Simulation summary

Crystal & Space group & Case & Theory & Result \\
\hline
rhodium(IV) oxide & P4$_{2}$/mnm & - & r²SCAN & density of states within about 0.2 eV of the Fermi level 0.599 states/eV per atom \\
B11 ZrAg & P4/nmm & (110) surface, 9.7 Å film & r²SCAN & mean distance to the nearest neighbour 2.860 Å; distance between the film's outermost nuclei 7.438 Å; shortest distance between two atoms 2.814 Å \\